Simulation summary

According to transition-state theory on rev-vdW-DF2//r²SCAN+rVV10 (no better than guessing on published processes), the initial uptake of (2,4-dimethylpentadienyl)(ethylcyclopentadienyl)ruthenium after the inhibitor acetic acid (100 Pa; a layer with a one-molecule gap in each cell wherever it stays) on uncovered TiN(100) vs. amorphous Si$_{3}$N$_{4}$ functionalized with NH$_{2}$ at 4.3/nm² and NH at 4.3/nm² (gas-phase precursor at a pressure of 10 Pa) (remark: this method missed its lab check on sticking probabilities; first steps on ideal surfaces, not a film's selectivity; one patch of a glass that a learned potential made; the slab has a lower form; this approach missed its lab check on selectivity; uptake on Si3N4 is rough; uptake on TiN(100) is rough) has a log₁₀(r(TiN(100))/r(Si$_{3}$N$_{4}$)), T = 150 °C of -2.1, a log₁₀(r(TiN(100))/r(Si$_{3}$N$_{4}$)), T = 250 °C of -1.5 and a log₁₀(r(TiN(100))/r(Si$_{3}$N$_{4}$)), T = 350 °C of -1.1.